Task: estimate the PET-OMAD, anharmonic (SCPH) (on a structure that the potential relaxed and DFT didn't) result for CaAg2HgCl6 in R-3 (temperature: 300).
Answer: lowest static phonon frequency in the supercell at 300 K (SCPH, machine-learned potential) 16 cm-1, static-limit frequency of the lowest-lying mode that doubles the unit cell, from SCPH at 300 K with a machine-learned force field 18 cm-1, anharmonicity metric σA (MLFF-based SCPH, T = 300 K) 0.47, SCPH phonon free energy at 300 K using a machine learning interatomic potential -57.5 meV/atom and lowest temperature of dynamical stability from SCPH with an MLIP 0.0 K